Computed values

CdO$_4$Pb$_2$Zn (space group I4mm) | r2SCAN+rVV10 | m$_e$* 0.32 m_e
D019 SnV$_3$, at p = 8 GPa | MS2 | electronic density of states near the Fermi level (within about 0.2 eV) 1.082 states/eV per atom
GeSb2Te4 (space group R-3m), +0.5% biaxial strain in the (0001) plane | MACE-MPA-0 (machine-learned potential) | energy difference ΔE with respect to the unstrained lattice 0.201 meV/atom | mean in-plane stress (negative in compression) 0.192 GPa
Ge$_3$Si$_5$ (space group P$\bar{4}$3m), at p = 2 GPa | DFT-LDA | cell volume per atom 19.9 Å3/atom
HfSe$_2$Te$_2$Zr, atomically thin sheet, uniaxial Δa/a$_0$ = +6% at fixed transverse dimensions, with a the shortest lattice vector | DFT (PBEsol) (remark: doubtful: the gap is so narrow that the bands may be crossed or inverted) | calculated minimum direct band gap 0.229 eV
Hf5NbCN5 (space group P3m1) | PET-OMat-S (machine-learned potential) | arithmetic mean of the Voigt and Reuss shear moduli 145.0 GPa | aggregate Young's modulus Y (VRH) 365.5 GPa | elastic constant C$_{11}$ 438.7 GPa | elastic constant C$_{12}$ 151.1 GPa | elastic constant C$_{13}$ 176.7 GPa | elastic constant C$_{33}$ 405.1 GPa
Si$_4$TaZr (space group F222), under uniaxial strain of +3% in the [001] direction | PET-MAD-S 1.6 (machine-learned potential) | energy difference ΔE with respect to the unstrained lattice 11.17 meV/atom | uniaxial tensile stress (negative in compression) 7.630 GPa
HfSSe (space group P3m1) | optB88-vdW | min. optical phonon freq. at Γ (imag. as negative) 108.8 cm^-1